Simulation summary

Crystal & Symmetry & Method & Energy of mixing ΔE$_{mix}$ (reference states: BaBiO$_{3}$ and BaSbO$_{3}$, both in space group C2/m) [meV atom⁻¹] \\
\hline
Ba2BiSbO6 & C2/m & GGA-PBEsol & -115.5 \\